1. SiO2 (amorphous, dried, strained and exposed Si sites, 1.4 free OH/nm²), band of the bend of OH bonded to Si (mixed with the Si-O stretch of OH bonded to Si; one mode per cell) at the reacting site before the step O-H* + SiMe3(NMe2) → O-SiMe3* + HNMe2, simulation cell of 1.5 nm²: r2SCAN+rVV10 (remark: not checked against measurements; one small patch, and a learned potential made the glass) infrared intensity (per cell, field normal to the surface) 54 km/mol
2. hydroxylated m-HfO2(-111) with 2.3 terminal and 2.3 bridging OH groups per nm², band of the bend of OH bonded to two Hf (the higher in wavenumber of 2 such; one mode per cell) at the reacting site before the step Mo(CO)6 → Mo(CO)5* + CO, simulation cell of 1.3 nm²: rev-vdW-DF2 (remark: not checked against measurements) infrared intensity (per cell, field normal to the surface) 0.2 km/mol
3. Si(001)-2×1 with adsorbed H on all spectator sites, band of the rock of CH3 bonded to Si (mixed with the wag of SiH2 bonded to C and Ge; Si-C stretch of CH3 bonded to Si; the lower in wavenumber of 2 such; one mode per cell) at the reacting site after the step SiH3CH3(g) → SiH2CH3* + H* (at the two atoms of one dimer (bare Ge and bare Ge)), simulation cell of 2.4 nm²: DFT (PBEsol) (remark: not checked against measurements; the product may have lower forms) infrared intensity (per cell, field normal to the surface) 8.9 km/mol
4. NH2/NH-terminated β-Si3N4(0001) (6.0 NH2 nm⁻², 6.0 NH nm⁻²), band of the rock of NH2 bonded to Hf and Si (mixed with the twist of NH2 bonded to Hf and Si; one mode per cell) at the reacting site after the step N-H* + Hf(OMe)4 → N-Hf(OMe)3* + MeOH, simulation cell of 1.5 nm²: rev-vdW-DF2 (remark: not checked against measurements; the product may have lower forms; less sure, as it couples to atoms that were held) infrared intensity (per cell, field normal to the surface) 0.0 km/mol